Calculated properties

At the r2SCAN meta-GGA level, the tetragonal La₄CoTe₂(100) surface [I4/mmm] (9.7-Å-thick slab) shows a mean distance to the closest neighbouring atom of 2.882 Å, a slab thickness between the outermost nuclei of 8.431 Å and a shortest interatomic distance of 2.336 Å.
According to r2SCAN meta-GGA, a neutral Nb-on-Hf antisite (site 1 of 2) in Hf3NbTi2C6 [C2/m] (24-atom cell) has an average DOS within approximately ±0.4 eV of the Fermi level of 0.220 states/eV per atom.
According to vdW-DF-C09, the point defect Ga(Te) in monoclinic ZrTe₂S₆ [C2/m] (1/6 substitution) has a theoretical largest Eg near the Fermi energy of 0.953 eV and a theoretical occupied-unoccupied gap of 0.000 eV.
According to HSE06 hybrid DFT, monoclinic FeRuPd₆Ni₄ [C2/m] has a formation energy per atom of -0.21 eV atom⁻¹.
At the r2SCAN meta-GGA level, Si3C2 [Imm2] shows an average DOS within approximately ±0.4 eV of the Fermi level of 0.080 states/eV per atom.
At the PBEsol+SOC level, the point defect As(S) (next to 2 Ag and 2 Pt) in monoclinic Pt₂AgS₄ [P2/m] (1/16 substitution) (remark: doubtful: the moment doesn't fit the electron count, so bands are partly filled on this k-mesh) shows a net spin magnetisation per cell of 0.768 Bohr magnetons, a maximum local spin moment of 0.179 Bohr magnetons and a maximum on-site orbital magnetic moment (absolute value) of 0.010 Bohr magnetons.
At the PBEsol+DMFT level, the neutral point defect Vac(V) (site 2 of 3) in rhombohedral WV₃SeTe₇ [R3m] (36-atom supercell) shows a largest long-lived d-shell local moment in the paramagnetic state of 0.789 Bohr magnetons and a largest instantaneous d-shell magnetic moment of 2.014 Bohr magnetons.
At the DFT-LDA level, Ge substituting for In in AgInHfS4 [Imma] (1 in 4) (remark: doubtful: it includes the strain energy of another functional's geometry) shows a substitutional energy of 0.92 eV.
According to HSE06 hybrid DFT, the neutral point defect V(Al) in orthorhombic PtPdAl [Pnma] (24-atom supercell) has an average DOS within approximately ±0.4 eV of the Fermi level of 0.285 states/eV per atom.
At the WC level, Ga4Al2N3P3 [R3] (remark: doubtful: it includes the strain energy of another functional's geometry) shows a formation energy per atom of -0.49 eV atom⁻¹.
According to HSE06 hybrid DFT, orthorhombic ZrTi₂Pd₅ [Imm2] has a theoretical VBM–CBM gap of 0.00 eV.
At the DFT-LDA level, the point defect P(S) (site 1 of 4) in trigonal Hf₃Zr₂S₈Te₂ [P3̄m1] (1/32 substitution) (remark: doubtful: it includes the strain energy of another functional's geometry) shows a substitutional energy of 1.98 eV.
According to BEEF-vdW, SrMgC4 [C2/m] has a harmonic mean of the directional hole effective masses of 2.068 m_e.
According to PET-OMAD-S (machine-learned potential), the neutral point defect V(As) in rhombohedral YScAsSe [R3m] (pure-element reservoirs, 28-atom supercell) has an E_form of 3.85 eV.
According to PBEsol+DMFT, S substituting for B in Ca3Pd9B2Ge [P-3m1] (1 in 4) has a largest long-lived d-shell local moment in the paramagnetic state of 0.025 Bohr magnetons and a largest instantaneous d-shell magnetic moment of 0.671 Bohr magnetons.
At the DFT (PBEsol) level, the trigonal BaSrCu₂Si₂(112̄0) surface [P3̄m1] (6.1-Å-thick slab) shows a surface formation energy of 0.96 J m-2.
At the DFT (PBEsol) level, monoclinic CsRbH₂BrCl₃ [C2] shows a me* of 0.40 m_e.
At the r2SCAN meta-GGA level, rhombohedral RhMn₃Te₈ [R3̄m] (remark: doubtful: it includes the strain energy of another functional's geometry) shows a formation energy per atom of -0.40 eV atom⁻¹.
According to r2SCAN meta-GGA, the neutral point defect V(P) in monoclinic Y₄AsPSe₂ [P2/m] (32-atom supercell) has an average nearest-neighbor outward relaxation at the defect site of 0.084 Å and a maximum displacement of a host atom from its unrelaxed position of 0.093 Å.
At the DFT (PBEsol) level, the point defect Co(Ir) in cubic HfIrCu₄ [F4̄3m] (1/4 substitution) shows an average DOS within approximately ±0.4 eV of the Fermi level of 0.669 states/eV per atom, a near-EF spin polarization of -13.22 %, a net spin magnetisation per cell of 0.992 Bohr magnetons and a maximum local spin moment of 1.007 Bohr magnetons.
At the DFT (PBEsol) level, the neutral point defect V(Ga) in cubic TiPdNiGa [F4̄3m] (pure-element reservoirs, 32-atom supercell) shows an E_form of 2.55 eV.
According to PET-OMAD-S (machine-learned potential), the neutral point defect V(W) (next to 4 Se and 2 Te) in monoclinic Ta₂W₂Se₇Te [Pm] (pure-element reservoirs, 24-atom supercell) (remark: doubtful: it includes the strain energy of another functional's geometry) has an E_form of 3.05 eV.
At the DFT-LDA level, the point defect As(Ge) in tetragonal FeAlGe [I4mm] (1/9 substitution) shows an average DOS within approximately ±0.4 eV of the Fermi level of 0.426 states/eV per atom, a near-EF spin polarization of -0.83 %, a net spin magnetisation per cell of 9.596 Bohr magnetons and a maximum local spin moment of 1.194 Bohr magnetons.
At the DFT (PBEsol) level, the tetragonal SrMgLaIn(110) surface [P4mm] (5.6-Å-thick slab) shows a WF of 2.77 eV.